Simulation summary

Crystal & Case & Method & Remark & Energy of mixing from ZrSnSe4 and ZrSnS4 as such sheets [meV/atom] \\
\hline
SSe$_{3}$SnZr & freestanding sheet & DFT-PBE & doubtful: it includes the strain energy of another functional's geometry & 7.243 \\
S$_{3}$SeSnZr & freestanding sheet & PET-MAD-S 1.6 (machine-learned potential) & - & 7.665 \\